Within derived from AMSET without the carriers' screening of phonons (r²SCAN's bands fitted to HSE06's, with spin-orbit coupling), and from the phonons' Boltzmann equation (r²SCAN+rVV10), GeAsTe3 in R-3, No. 148 (temperature: 300) is found to have a peak p-type ZT at 600 K with the lattice thermal conductivity scaled from 300 K of 0.78.